{"compound": "cubic inverse perovskite SnBa3N", "system": "germanium atom occupying a tin lattice site, site fraction 1/8", "method": "DFT (r2SCAN)", "mean density of states in a window of roughly ±0.4 eV centred on E_F [states/eV per atom]": 1.167}